First-principles data

| crystal | space group | case | functional | remark | result | expt. |
|---|---|---|---|---|---|---|
| brownmillerite Ca2Al2O5 | - | Ag_Ca, on 1 of 8 sublattice sites | PBEsol | - | total magnetization of the cell 1 μ_B; highest spin magnetic moment among all atomic sites 0.372 μ_B | - |
| Y2BiSbO6 | #146 | - | r2SCAN | doubtful | atomic volume 17 A^3/atom | - |
| CoFeNiO4 | #74 | neutral v_O (next to 2 Co, 1 Fe and 1 Ni), periodic cell with 28 atoms | PBEsol | doubtful | DOS near EF (about ±0.4 eV) 0.440 states/eV per atom; spin polarization P close to the Fermi level -43.57 %; total magnetization of the cell 12 μ_B; highest spin magnetic moment among all atomic sites 3.280 μ_B | - |
| Cu3Sn | I4/mmm | Au substituting for Cu (site 2 of 2), 1 in 24 | PBEsol | - | substitution energy 0.0 eV | - |
| Hf2ZrAgN | #10 | - | PBEsol | - | DOS near EF (about ±0.4 eV) 0.545 states/eV per atom | - |
| Fe2Ga3(0001) | #164 | 9.8 Å slab | HSE06 | - | theoretical VBM–CBM gap 0.0 eV | - |
| La4Y3AlO12 | P-1 | - | MACE-MPA-0 (machine-learned potential) | - | transverse elastic wave velocity in the polycrystal 3.176 km s⁻¹; θD from elastic constants 433.4 K | - |
| Co5GaAl4(110) | #123 | 6.0 Å slab | r2SCAN | - | WF 4.9 eV | - |
| LiScPdSn(110) | #216 | 4.6 Å slab | LDA | - | theoretical VBM–CBM gap 0.2 eV | - |
| MgFe4Sn6(001) | #121 | 9.5 Å slab | r2SCAN+rVV10 | doubtful: it includes the strain energy of another functional's geometry | surface formation energy 0.9 J m⁻² | - |
| T′-La2CuO4 | #139 | vanadium on the copper site, on 1 of 5 sublattice sites | PBEsol | - | substitution energy -3.2 eV | - |
| LiTaO3 | #63 | Mo_Ta, on 1 of 6 sublattice sites | r2SCAN+rVV10 | - | theoretical largest gap near EF 2.132 eV; theoretical energy gap between occupied and unoccupied states 1.802 eV | undoped LiTaO3 (R3c): band gap = 4.7 eV |
| In7N2PAs4 | #44 | neutral v_As (site 4 of 4), periodic cell with 28 atoms | r2SCAN | - | mean outward relaxation of the nearest neighbours around the defect -0.158 Å; displacement d_max of the most displaced host atom 0.818 Å | - |
| Ga4BAs4Sb(11-20) | #160 | 3.9 Å slab | BEEF-vdW | - | theoretical VBM–CBM gap 1.5 eV | - |
| In5As2Sb3(11-20) | #166 | 8.2 Å slab | HSE06 | - | theoretical VBM–CBM gap 0.0 eV | bulk InAs0.4Sb0.6 (alloy, F-43m): optical gap = 0.1 eV (298 K, approximate composition of gap minimum; may be raised by Moss-Burstein shift, optical absorption) |
| Fe2Pd6Au(010) | #69 | 11.4 Å slab | MACE-MPA-0 (machine-learned potential) | - | surface formation energy 1.4 J m⁻² | - |